We ran r²SCAN on HSE06 geometries on a nearest-neighbor B(Mg)–V(O) pair in B1 MgO (charge 0, spin 1/2, about Cs symmetry, nucleus: O with 6 Mg at 2.09 to 2.18 Å, 4.55 Å from the atom with the most spin, mean of 2 alike) and found that its ¹⁷O quadrupolar coupling constant CQ is -0.54 MHz and its ∫(ρ↑ − ρ↓) dV over the atom's Voronoi cell is 0.012 electrons.
We ran HISS on the point defect Re(Cd) in zinc-blende CdTe (total spin moment of 1 μB in the +2 charge state and 0 μB in the +1 charge state) (remark: such values missed their lab check) and found that its vertical luminescence energy for conduction-band electron capture, initial defect charge +2 is 1.31 eV, its vertical optical ionization energy, electron to the conduction band, initial charge state +1 is 1.73 eV, its vertical photoluminescence energy for hole capture at charge +1 is 0.12 eV and its vertical absorption energy for exciting a valence band electron to the defect at charge +2 is 0.54 eV.
We ran r2SCAN on an O atom (bonded to 1 In and 3 Zn; 2.99 Å from the defect) at an O vacancy holding two H (charge 0; as two H on metals; the missing O was bonded to 2 In and 1 Zn; nearest metals Zn at 1.8 Å, In at 1.9 Å, In at 2.4 Å, In at 3.1 Å and Zn at 3.6 Å) in amorphous indium-zinc oxide (1:2 In:Zn) (remark: not checked against measurements; a learned potential made the glass; with the core hole its sign may differ) and found that its initial-state contribution to the O 1s binding energy shift from the average over O atoms in the defect-free film is 0.41 eV and its initial-state O 1s core-level shift (CLS) from the same atom's binding energy in the pristine structure is 0.13 eV.
When the vapor-phase oxidative addition (OA) step Pt(CH3)2 + H2S → PtH(CH3)2(SH) is calculated with transition-state theory with Eckart tunneling on ωB97M-V//ωB97X-D3(BJ) (remark: this method missed its lab check on rates; overstated, as the saddle lies below the reactants; may be far slower at low pressure), the log10 of the fraction of collisions leading to reaction at 100 °C (high-pressure limit) is -0.1, the log10 of the fraction of collisions leading to reaction at 200 °C (high-pressure limit) is -0.6, the log10 of the fraction of collisions leading to reaction at 300 °C (high-pressure limit) is -1.2 and the log10 of the fraction of collisions leading to reaction at 400 °C (high-pressure limit) is -1.5.
When a nearest-neighbor Ga(Hf)–Ti(Hf) pair in hafnium zirconium oxide (HfZrO4) (space group Pc, #7) (atomically ordered alloy, global-minimum geometry for each charge state q) is calculated with DD-r²SCAN (remark: the pair may not be bound; the supercell may bias an open shell's anisotropy; not checked against measurements), the min eig(Pij), elastic dipole tensor, q = -2, EF − E_VBM = 0 (positive for expansion) is -3.5 eV, the intermediate principal value of the force dipole tensor (elastic dipole, positive for dilation of the crystal) in the -2 charge state, EF at the valence band top is -0.1 eV and the P1 in the -2 charge state for EF = Ev (elastic dipole principal values ordered P1 ≥ P2 ≥ P3, positive for dilatation of the crystal) is 4.4 eV.
When the point defect Ba(Cd) in hexagonal CdS is calculated with r²SCAN+rVV10, the barium Bader net charge at a total defect charge of 0 is 1.47 e.
When the reaction 3 HfSi(s) + SiCl4(g) → 2 HfSi2(s) + HfCl4(g) is calculated with rev-vdW-DF2 (remark: this method missed its lab check, putting depositions too far uphill), the electronic energy of reaction is -1.18 eV, the thermodynamic driving force as ΔG of reaction at 200 °C, each gas at 1 bar is -1.35 eV, the thermodynamic driving force as ΔG of reaction at 300 °C, each gas at 1 bar is -1.38 eV and the thermodynamic driving force as ΔG of reaction at 400 °C, each gas at 1 bar is -1.42 eV.
When the reaction SnH3* + H* → SnH2* + H2(g) (elimination from an adsorbed fragment; the group's H leaves with the other site's H) at two bonded surface atoms (Si-SnH3 and Si-H) on Si(110) slab with the remaining surface sites capped by H atoms (in-plane supercell area of 1.25 nm²) is calculated with r²SCAN+rVV10 (remark: the path's product lies well above the lowest), the difference in surface-normal dipole per cell, reacted surface without any gaseous product minus the step's starting surface (positive towards the vacuum) is 0.19 e Å.
We ran r2SCAN on Zr on Ta's site in Ta2N (space group P-31m) (rich limits set by the pure elements or spontaneous vacancies, ignoring other compounds) (remark: not checked against measurements) and found that its heat of solution of bulk zirconium at the Ta-rich limit is -0.62 eV and its heat of solution of bulk zirconium at the N-rich limit is -2.16 eV.
When an O atom (bonded to 3 In and 1 Zn at 1.92 to 2.20 Å) in amorphous In-Zn oxide (In:Zn = 5:1) (defect-free, quenched sample 6) is calculated with r2SCAN (remark: such values missed their lab check; a learned potential made the glass), the NQCC C_Q for ¹⁷O is 2.12 MHz and the asymmetry parameter of the nuclear quadrupole interaction is 0.40.
We ran rev-vdW-DF2 on inward hopping of N at the Si termination of C54-TiSi2(111) (axes a < b < c, the most weakly bound atom of an adsorbed layer of 4.4 N atoms/nm² (3 per cell), with the others left on the surface, from its most stable site up to 2.15 Å deep to that 2.15 to 4.3 Å deep) (remark: not checked against measurements; the clean surface is partly reconstructed; a lower route may have been missed; not the effective barrier, as the route passes a lower minimum that would trap the atom) and found that its transition-state energy relative to the initial state, excluding zero-point energy is 1.33 eV.
We ran PBEsol on r²SCAN geometries on yttrium diffusing by the vacancy mechanism in Al-Sc compound Al3Sc (space group Pm-3m, #221) (Y_Al + V_Al start, lowest-energy pair with Y on the Sc site, rich limits from the elemental phases or spontaneous vacancy formation, competing phases ignored) (remark: the same calculation in r2SCAN missed its lab check; diffusion in real samples may be far faster) and found that its Al-rich activation energy for diffusion via equilibrium vacancies is 2.44 eV and its Sc-rich activation energy for diffusion via equilibrium vacancies is 1.81 eV.
When a gain peak (mostly the symmetric C-H stretch of CH2 bonded to C and Ir) in the infrared difference spectrum (after less before, reacting groups only, field normal to the surface, 20 cm-1 line width) of the step Pt(MeCp)Me3 → C9H15Pt* + H* (Pt(MeCp)Me3 dissociates at a C-H bond of the ring's methyl) on Ir(111) (clean) (in-plane cell area of 1.0 nm²) is calculated with r²SCAN+rVV10 (remark: such values missed their lab check in r2SCAN+rVV10; the product may have lower forms), the harmonic wavenumber is 3057 cm-1.
We ran PBEsol on HSE06 geometries on a nearest-neighbor V(Ge)–F(i) pair in diamond-cubic Ge (space group Fd-3m, #227) (at the measured lattice, charge 0, spin 1/2, about Cs symmetry, nucleus: Ge with 4 Ge at 2.44 to 2.47 Å, 6.08 Å from the atom with the most spin, mean of 2 alike) (remark: sensitive to the k-mesh; the isotropic part lacks core polarization) and found that its isotropic hyperfine coupling A_iso of the ⁷³Ge nucleus is -17.7 MHz and its b(⁷³Ge) (hyperfine tensor with A∥ = a + 2b) is -0.62 MHz.
We ran r2SCAN on Os on Al's site in wurtzite AlN (space group P63mc) (net spin 1 μB at charge 0 and 2 μB at charge -1) (remark: such values missed their lab check) and found that its reorganization energy in charge state 0, from the optimized geometry of charge state -1 is 0.66 eV, its Huang–Rhys factor in charge state 0, starting from the geometry of charge state -1 is 9.5, its ħω_eff, charge state q = 0, along the 0/-1 configuration coordinate is 60 meV, its reorganization energy in charge state -1, from the optimized geometry of charge state 0 is 0.66 eV, its Huang–Rhys factor in charge state -1, starting from the geometry of charge state 0 is 9.8 and its ħω_eff, charge state q = -1, along the 0/-1 configuration coordinate is 57 meV.
When the aqueous cleavage of the Si-Si bond of SiH(OH)-Si on an edge of a ten-atom cage cut from silicon and capped with H, as on a (100) face (a cluster model of silicon) by acid hydrolysis with H3O⁺ (3 further explicit waters, etchant at 1 mol/L, an alternative to the lowest path found, direct path with no adduct) is calculated with ωB97M-V/C-PCM//B3LYP-D4 (remark: this method missed its lab check; probably too high, as the hydronium must stay beside the bond), the Δ‡G at 25 °C (greatest increase from the reactants or any preceding local minimum) is 158.1 kJ mol⁻¹.
When an O atom (bonded to 2 In, 1 Ga and 1 Zn; 3.57 Å from the defect) at an O vacancy with one H 3.2 Å away (charge -1; as H on metal; the missing O was bonded to 3 In and 1 Ga; the metals nearest to the vacant site are Zn at 1.4 Å, In at 1.8 Å, In at 2.3 Å, Ga at 3.0 Å and Ga at 3.5 Å) in underdense amorphous InGaZnO4 of density 5.53 g/cm³ is calculated with LAK on r²SCAN geometries (remark: such values missed their lab check; a learned potential made the glass; metals trap two of the electrons, and in HSE06 such forms are almost never as stable as charge +1; includes a lasting rearrangement of the glass), the NQCC C_Q for ¹⁷O is -1.66 MHz.
We ran PBEsol on HSE06 geometries on a nearest-neighbor Mn(Ga)–F(i) pair in wurtzite GaN (space group P63mc, #186) (charge -1, spin 2, about Cs symmetry, nucleus: Ga with 4 N at 1.96 to 2.01 Å and 1 F at 2.04 Å, 3.15 Å from the atom with the most spin, mean of 2 alike) (remark: the isotropic part lacks core polarization) and found that its ⁶⁹Ga isotropic hyperfine coupling is 7.40 MHz and its Ga-69 dipolar hyperfine constant A_dip (A∥ = A_iso + 2A_dip) is 1.04 MHz.
When the point defect Rh(Mg) in normal spinel MgAl2O4 is calculated with r²SCAN with HSE06 band edges (remark: such peaks were too low in GaN), the emission maximum assuming radiative electron capture by a center of charge +1 is 3.40 eV.
When the reaction HI* → H* + I* on Si-terminated Mo5Si3(110) is calculated with rev-vdW-DF2 (remark: this method missed its lab check), the activation energy from the adsorbed reactant is 0.07 eV and the transition-state energy relative to the gas-phase reactant is -0.44 eV.
We ran r²SCAN ΔSCF on r²SCAN+rVV10 geometries on a surface Cu atom (bonded to O, and to Cl of the adsorbate; 0.6 Å below the adsorbate-free surface's top heavy atom) beside intact adsorbed SiMe3Cl on bare Cu2O(111) (coverage 0.81 per nm²) (remark: its lab check passed, but had no case like this; another termination may be more stable; the surface is metastable, as it has a lower form; includes a rearrangement of the slab; its calibration, in a metal, may not carry over; at best metastable, as a reacted form is lower; less sure for a transition metal in a compound) and found that its Cu 2p3/2 BE (vs. E_vac of the adsorbate-free surface, one-point calibration to experiment) is 937.75 eV.
We ran DD-RSH-CAM on the point defect Ag(Al) in Al8SbAs7 (space group F-43m, #216) (ordered alloy, 16e Wyckoff site, 4-fold As coordination, average bond length 2.48 Å) (remark: may be too deep; less sure for a partly filled d or f shell) and found that its acceptor ionization energy (0/-1) is 0.45 eV, its E_CBM - E(0/-1) is 1.33 eV, its E(-1/-2) - E_VBM is 0.98 eV and its E_CBM - E(-1/-2) is 0.80 eV.
We ran ωB97X-D3(BJ) on the product complex of the gas-phase ligand exchange Al(CH3)2Cl + SnCl4 → Al(CH3)Cl2 + Sn(CH3)Cl3 (singlet) and found that its r(Sn–C) for the bond made in the reaction is 2.09 Å and its Mayer bond order of the new Sn–C bond made by the reaction is 1.11.
We ran G0W0@r²SCAN + r²SCAN relaxation energies on the point defect Re(Al) in indium aluminum nitride (InAl7N8) (space group Cm, #8) (ordered alloy, Wyckoff position 4b, coordinated by 4 N at an average distance of 1.90 Å) (remark: spin-orbit coupling matters here, and is left out; less sure for a partly filled d or f shell; a charge may not be stable; an unsure finite-size correction; the host's gap may be too narrow; not converged with the cell's size; not checked against measurements) and found that its E(+4/+3) - E_VBM is 0.26 eV.